DFT results

## B2 BaS
r2SCAN meta-GGA results
ρ: 4.99 g/cc
energy relative to the most stable decomposition products: 190 meV per atom
cohesive energy per atom: 4.73 eV/atom
measured: BaS (Fm-3m): cohesive energy 226 kcal/mol (298 K); BaS (phase not stated): density 4.25 g/cm³ (cubic)